Calculated properties

monazite neodymium phosphate / revPBE (remark: of the electrons alone, at long wavelengths) / refractive index 1.86 / birefringence 0.0901 [observed: refractive index 1.86 (monazite, at 589 nm, greatest principal value, natural mineral)]
LiGdF4 (I41/a) / BLYP / electronic permittivity 2.38
Na1 O4 V2 (No. 15) / revTPSS / longitudinal speed of sound 5.94 km/s / transverse speed of sound 3.27 km/s / Debye temperature 427 K
monoclinic potassium hexafluoroyttrate / HSEsol / theoretical least direct gap 8.84 eV